## Mg6ZnO7 (R-3m)
PET-OMAD-S+D3(BJ) (machine-learned potential) results
atomic volume: 9.2 Å³ per atom

## AlScYN₃ (#156)
SevenNet-l3i5 (machine-learned potential) results
K0: 180 GPa

## SnTi₃O₈ (#148)
TPSS results
electron effective mass m*: 1.25 mₑ

## SbTe₃ (#160), at 2 GPa
PBEsol results
atomic volume: 28.8 Å³ per atom

## zinc tin trioxide (#62)
GLLB-SC results
electron effective mass m*: 0.23 mₑ

## In2BAs3 (P3m1)
PBEsol+D3(BJ)+SOC results
N(E) within ~0.2 eV of EF: 0.066 states/eV per atom

## WGeO4 (P213)
r2SCAN results
atomic volume: 16.0 Å³ per atom

## AlCu₂Pt (#166)
PET-OMat-S (machine-learned potential) results
K0: 162 GPa